First-principles data

## KGaH2 (Cmcm, #63), neutral missing Ga atom, Ga-rich
r2SCAN results
formation enthalpy: 2.13 eV

## 2H-MoSe2, interstitial Mo
r2SCAN+rVV10 with HSE06 band edges results
no. of unpaired electrons for defect charge +3: 3
no. of unpaired electrons for defect charge +2: 2
no. of unpaired electrons for defect charge +1: 1
no. of unpaired electrons for defect charge 0: 0.00
no. of unpaired electrons for defect charge -1: 1
no. of unpaired electrons for defect charge -2: 0.00

## In2TaNb2S6 (R32, #155)
r2SCAN+rVV10 results
strain ε of the layer when freed from the bulk: 0.0 %
interlayer spacing in the crystal: 8.16 Å
shortest interlayer contact: 3.45 Å

## Cr3SeBr7 (P3m1, #156)
r2SCAN+U+rVV10 results
magnetic moment at the Cr site: 2.97 Bohr magnetons
magnetic moment at the Se site: -0.24 Bohr magnetons